Calculated properties

InGaZnO<sub>4</sub> (amorphous), Ga atom (bonded to 4 O at 1.80 to 1.88 Å), defect-free, quenched sample 8 by r2SCAN meta-GGA (remark: such values missed their lab check; a learned potential made the glass) → quadrupole coupling C_Q of ⁷¹Ga -15.5 MHz, field-gradient asymmetry η 0.15
LaSi2 (I41/amd) by r2SCAN meta-GGA (remark: not checked against measurements) → Schottky defect formation energy per formula unit (defects far apart) 2.26 eV, antisite pair formation energy (defects far apart) 7.36 eV, La Frenkel pair formation energy (defects far apart) 8.75 eV, Si Frenkel pair formation energy (defects far apart) 3.32 eV
lone Ta adatom at a step of Mo(110) whose edge runs along a close-packed row by r2SCAN+rVV10 (remark: the slab's magnetism may be an artefact) → distance to the nearest Mo atom (at the step's foot) 2.48 Å, Bader charge (at the step's foot) 0.27 e, magnitude of its Hirshfeld spin moment (at the step's foot) 0.01 μB
dissociation step C2(a) → 2 C(a) on Al<sub>3</sub>Ta(110) with an outermost Al layer by rev-vdW-DF2 (remark: a much lower path may exist) → C-C distance in the transition state (breaking bond) 2.21 Å, magnitude of the transition state's imaginary frequency (rigid slab) 495 cm-1, net Bader charge on the adsorbate in the transition state -4.20 e, zero-point correction to the forward barrier -0.06 eV
3C-silicon carbide, iridium substituting for silicon, charge +1, no free-carrier scattering by HSE06 (partly with r2SCAN force constants) + T-matrix and Boltzmann transport (remark: the same calculation in r2SCAN missed its lab check on dopants that give free carriers; the defect's scattering is probably a little low; from a small supercell, whose images affect the defect strongly) → lattice thermal conductivity at 300 K (1e17 defects/cm³) 535 W/(m K), lattice thermal conductivity at 300 K (1e18 defects/cm³) 502 W/(m K), lattice thermal conductivity at 300 K (1e19 defects/cm³) 390 W/(m K), lattice thermal conductivity at 300 K (1e20 defects/cm³) 178 W/(m K)
amorphous SiO<sub>2</sub> with 4.1 OH/nm², gain peak (mostly the skeletal bend at C bonded to two C and Si) in the infrared difference spectrum (after less before, reacting groups only, field normal to the surface, 20 cm-1 line width) of the step O-H* + SiPh(OMe)3 → O-SiPh(OMe)2* + MeOH, 1.5 nm² cell by r2SCAN+rVV10 (remark: such values missed their lab check in r2SCAN+rVV10; one small patch, and a learned potential made the glass; the product may have lower forms) → harmonic wavenumber 1149 cm-1
EtSH adsorbed on hydroxylated wurtzite ZnO(0001), with 5.6 bridging OH per nm², coverage 0.92 per nm², intact by r2SCAN+rVV10 (remark: the slab has an unscreened polarization field; at best metastable, as a reacted form is lower in r2SCAN+rVV10; a bond of the surface opens) → shortest bond from adsorbate S to surface Zn 2.44 Å, shortest hydrogen bond (S-H···O, from the adsorbate's H to the acceptor) 2.21 Å, largest change in S-H bond length on adsorption 0.019 Å, largest change in S-C bond length on adsorption 0.012 Å
ferroelectric o-phase (Pca21) Hf<sub>0.5</sub>Zr<sub>0.5</sub>O<sub>2</sub> (001) layer between two grounded Mo (110) contacts, 8 cation planes thick, ordered alloy, bcc Mo strained to fit the film, single domain, polarization counted from cubic fluorite, with Si in place of all the outermost cations at its top interface, polarized toward the top interface by TASK on r2SCAN+rVV10 geometries (remark: not checked against measurements; an interface reacted) → out-of-plane electric field in the film (negative if it opposes the polarization) -4.3 MV/cm
α-AlF<sub>3</sub>(01-12) at its sixfold-coordinated site, ligand transfer F* + SiHCl(CH3)2 → Cl* + SiHF(CH3)2, which hands Cl to a top Al atom (originally bonded to 6 F), 1.92 nm² cell by ωB97M-V//r2SCAN+rVV10 (remark: not checked against measurements) → adsorption energy before reaction (negative if bound) -1.10 eV, reaction energy (from the separated reactants to the separated products) -0.07 eV, reaction energy (from the separated reactants to the adsorbed products, before desorption) -1.62 eV, desorption energy of the gaseous product 1.55 eV
gas-phase dissociative ionization e⁻ + TiF4(thf) → TiF4 + THF⁺ + 2 e⁻, thf: tetrahydrofuran by ωB97M-V//ωB97X-D3(BJ) (remark: not checked against measurements) → thermochemical threshold energy at 0 K 9.96 eV
amorphous Al<sub>2</sub>O<sub>3</sub> with 7.2 OH/nm², reaction O-H* + Mo(NtBu)2(NMe2)2 → O-Mo(NtBu)2(NMe2)* + HNMe2 (Mo(NtBu)2(NMe2)2 = bis(tert-butylimido)bis(dimethylamido)molybdenum) at a full inhibitor layer of acetylacetone (enol) (bound by Hacac + OH* → C5H7O2* + H2O; 3.6 per nm²), less one molecule per cell,, 1.11 nm² cell, gas at 10 Pa by transition-state theory on rev-vdW-DF2//r2SCAN+rVV10 (remark: not checked against measurements; a lower path may exist; crowded by its periodic images; one patch of a glass that a learned potential made; the slab has a lower form; with estimated vibrations) → Arrhenius activation energy of the reaction from the adsorbed state (250 °C) 2.02 eV, log10 of the rate constant of the reaction from the adsorbed state in s⁻¹ (250 °C) -11.0
monoclinic HfO2 (P21/c), interstitial Ti, charge +4, atom: Hf with 7 O at 1.96 to 2.38 Å and 1 Ti at 2.62 Å, 2.6 Å from the defect by r2SCAN meta-GGA → Bader charge of Hf (ground state) 2.54 e, change in the Bader charge of Hf (from the perfect crystal) -0.11 e
dissociation of adsorbed MoO<sub>2</sub>(NH<sub>2</sub>) into adsorbed MoO<sub>2</sub>(NH) and H on Mo/N-terminated β-Mo<sub>2</sub>N(001) by harmonic transition-state theory on r2SCAN+rVV10//rev-vdW-DF2 (remark: the same calculation in rev-vdW-DF2 missed its lab check on barriers) → log10 of the forward rate constant in s⁻¹ (200 °C) 0.9, log10 of the forward rate constant in s⁻¹ (300 °C) 3.1, log10 of the forward rate constant in s⁻¹ (400 °C) 4.7, log10 of the backward rate constant in s⁻¹ (300 °C, per site at unit coverages) 2.3
AlH(CH3)2Cl adsorbed on Al-terminated γ-TiAl(110) by rev-vdW-DF2 (remark: a bond is so stretched that an adsorbate may be little more than its pieces; some starts fell apart, so it may be short-lived) → net Bader charge on the adsorbate -1.75 e, work function change on adsorption (one adsorbate per 1.37 nm²) 0.00 eV, highest harmonic wavenumber of the adsorbate 3018 cm-1
Si-O bond breaking by H2O, with assistance from H<sub>3</sub>PO<sub>4</sub>, in the water-solvated Si(OH)F<sub>2</sub>-OSiH<sub>3</sub> cluster model of SiO<sub>2</sub>, 3 further explicit waters, etchant at 1 mol/L, associative path by ωB97M-V/C-PCM//B3LYP-D4 (remark: this method missed its lab check; the change with temperature is unreliable) → log10 of the Eyring rate per bond in s⁻¹ (80 °C, 1 mol/L of etchant) 0.9, log10 of the Eyring rate per bond in s⁻¹ (160 °C, 1 mol/L of etchant) 1.0
an O vacancy holding one H in amorphous In-Ga-Zn oxide (In:Ga:Zn = 10:1:1), mean over 5 sites with 4 In around the site, Fermi level at the conduction band minimum, against ½O2 and ½H2 by HSE06 hybrid DFT (remark: a learned potential made the glass; not checked against measurements; some of its traps are shallow in r2SCAN, and may ionise in a larger cell) → formation energy (charge -1) 4.70 eV
the reaction HI* + O* → OH* + I* on Si-terminated hexagonal MoSi2(10-11) by RPBE//rev-vdW-DF2 → activation barrier from the separately adsorbed reactants 0.16 eV
zinc-blende GaAs (F-43m), interstitial Ir, net spin 2 μB at charge +1 and 1 μB at charge 0, in a metastable form at charge +1 by HISS (remark: the spin is unsure; such values missed their lab check) → relaxation energy (charge +1, from the geometry of charge 0) 0.35 eV, Huang Rhys factor (charge +1, from the geometry of charge 0) 40, effective phonon energy (charge +1, along the +1/0 configuration coordinate) 9 meV, relaxation energy (charge 0, from the geometry of charge +1) 0.29 eV, Huang Rhys factor (charge 0, from the geometry of charge +1) 23, effective phonon energy (charge 0, along the +1/0 configuration coordinate) 12 meV
layered hexagonal (held flat) Al0.75Sc0.25N with Ge on 6.25% of the cation sites and compensating vacancies on 2.08% of the cation sites, stress-free, one quasi-random Al32Sc12Ge3N48 cell by HSE06 on r2SCAN+rVV10 geometries (remark: not checked against measurements) → highest filled level relative to the wurtzite phase's (aligned at the anions) 0.42 eV, lowest empty level relative to the wurtzite phase's (aligned at the anions) -0.20 eV
reaction [Sb(OH)<sub>3</sub>] + C<sub>6</sub>H<sub>6</sub>O<sub>2</sub> ⇌ [Sb(C<sub>6</sub>H<sub>4</sub>O<sub>2</sub>)(OH)(H<sub>2</sub>O)] + H<sub>2</sub>O in aqueous solution, ligand, in any protonation state: catecholate by r2SCAN-D4/SMD//B3LYP-D4 with 12 explicit outer waters (remark: not checked against measurements, and ωB97M-V/SMD's mean absolute error on binding constants is 1.8 log units) → log10 of the equilibrium constant at 25 °C 2.2
Pb<sub>2</sub>ZrTiO<sub>6</sub> (PZT 50/50) (R3m, rhombohedral), interstitial tungsten atom by DD-RSH-CAM (remark: this charge state isn't settled) → distance from the W atom to its nearest neighbour, O (charge +6) 1.84 Å, distance from the W atom to its nearest neighbour, O (charge +4) 1.84 Å, distance from the W atom to its nearest neighbour, O (charge +3) 1.97 Å, distance from the W atom to its nearest neighbour, O (charge +2) 2.02 Å, distance from the W atom to its nearest neighbour, O (charge +1) 2.07 Å, distance from the W atom to its nearest neighbour, O (charge -2) 2.12 Å
S vacancy near the interface of amorphous Al<sub>2</sub>O<sub>3</sub> on single-layer MoS<sub>2</sub>, 1.5 Å into the monolayer MoS2 from interface 2, at a site bonded to 3 Mo by HSE06+D3(BJ) (remark: one site in one model; a nearby site is lower; a lower state of another sort isn't counted; a broken-symmetry spin state; this method missed its lab check) → transition level above valence band of amorphous Al2O3 (-1/-2) 3.23 eV, transition level below conduction band of amorphous Al2O3 (-1/-2) 2.21 eV
bare Si(100), with buckled dimers (p(2×2)), O atom (in C5MoO5; bonded to C, and to Si of the surface) of reacted Mo(CO)6 (split into C5MoO5 (on Si) and CO (on Si)), coverage 0.85 per nm² by PBEsol ΔSCF on r2SCAN+rVV10 geometries (remark: not checked against measurements; other products may be lower) → core-level O 1s binding-energy shift (relative to O bonded to C in gaseous hexacarbonylmolybdenum) -1.20 eV
CrB-type SrSi (Cmcm), r2SCAN structure, axes c < a < b by LAK + Boltzmann transport with a constant relaxation time (remark: the same calculation in r2SCAN missed its lab check on Hall coefficients for a constant mean free path; the mean Hall coefficient's sign depends on the scattering that is assumed; so anisotropic that a polycrystal's value can lie far from the mean) → ordinary weak-field Hall coefficient at 295 K (negative if electron-like) (field along a) -14.8 ×10⁻¹⁰ m³/C, ordinary weak-field Hall coefficient at 295 K (negative if electron-like) (field along b) 52.6 ×10⁻¹⁰ m³/C, ordinary weak-field Hall coefficient at 295 K (negative if electron-like) (field along c) 13.9 ×10⁻¹⁰ m³/C, ordinary weak-field Hall coefficient at 295 K (negative if electron-like) (averaged over directions) 17.2 ×10⁻¹⁰ m³/C